{"formula": "SiO₂/Si(111)", "case": "Si atom (bonded to 3 O at 1.61 to 1.63 Å and 1 Si at 2.33 Å; 1.2 Å from the defect's centre; 2.3 Å into the amorphous SiO2 from the interface) at an O vacancy (charge 0; 2.5 Å into the amorphous SiO2 from the interface) in a stack", "xc": "HSE06 ΔSCF", "remark": "atoms' shifts narrowly missed their lab check; one small model of the interface; the frozen core made Si's shifts 12% too large in test molecules", "change in the same atom's Si 2p binding energy on introducing the defect [eV]": -0.69}